DFT results

Within r2SCAN+U, orthorhombic dysprosium orthoferrite is found to have a mean phonon frequency (Dy) of 131 cm-1, a mean phonon frequency (Fe) of 261 cm-1 and a mean phonon frequency (O) of 419 cm-1.
Hole carriers in trigonal GaSrGeH (space group P3m1, trigonal) was studied in r2SCAN + SOC (remark: The undoped crystal's own electrons and holes change the coefficient by 10 μV/K or more up to 10¹⁸ per cm³ at 900 K, and the second set's often at heavier doping and lower temperature too. Those values hang on the gap, and on giving electrons and holes the same relaxation time. r2SCAN usually makes a gap too narrow. HSE06 gives these bands a gap of 0.97 eV), where its Seebeck coefficient at 900 K (doping 1e+18 per cm³) equals 239 μV/K, its Seebeck coefficient at 900 K (doping 1e+19 per cm³) equals 398 μV/K, its Seebeck coefficient at 900 K (doping 1e+20 per cm³) equals 225 μV/K and its Seebeck coefficient at 900 K (doping 1e+21 per cm³) equals 97 μV/K.
Within r2SCAN+rVV10, half-Heusler BiPdCe (300 K) is found to have a frequency below which heat is carried in 100 nm grains (50%) of 60 cm-1 and a frequency below which heat is carried in 100 nm grains (90%) of 97 cm-1.
Within r2SCAN + SOC, hole carriers in triclinic ordered Ag2Te0.75Se0.25 (space group P1, triclinic) (remark: The undoped crystal's own electrons and holes change the coefficient by 10 μV/K or more up to 10¹⁹ per cm³ at 600 K and up to 10²⁰ at 900 K, and the second set's often at heavier doping and lower temperature too. Those values, of which some even have their sign reversed, hang on the gap, and on giving electrons and holes the same relaxation time. r2SCAN usually makes a gap too narrow. HSE06 gives these bands a gap of 0.56 eV) is found to have a highest power factor over relaxation time (300 K) of 11 ×10¹⁰ W/(m K² s), a highest power factor over relaxation time (600 K) of 20 ×10¹⁰ W/(m K² s) and a highest power factor over relaxation time (900 K) of 26 ×10¹⁰ W/(m K² s).
αII-vanadyl phosphate (300 K) was studied in r2SCAN+rVV10, where its frequency below which heat is carried (50%) equals 81 cm-1 and its frequency below which heat is carried (90%) equals 340 cm-1.
tetragonal Au2AgO4 (space group I4_1/a, tetragonal) was studied in r2SCAN and HSE06, where its highest polar longitudinal frequency equals 672 cm-1.
rhombohedral TbRbSe2 (space group R-3m, rhombohedral) (600 K) was studied in r2SCAN+rVV10, where its frequency below which heat is carried in 100 nm grains (50%) equals 56 cm-1 and its frequency below which heat is carried in 100 nm grains (90%) equals 111 cm-1.
tetragonal ZnAu3Sr2Ge4 (space group P-4m2, tetragonal) was studied in r2SCAN, where its electron phonon coupling lambda equals 0.61, its three lowest branches share of lambda equals 26 %, its superconducting temperature equals 1.4 K, its superconducting temperature anisotropic equals 1.5 K, its superconducting temperature by McMillan's formula equals 1.7 K and its superconducting temperature by Allen and Dynes formula equals 1.8 K.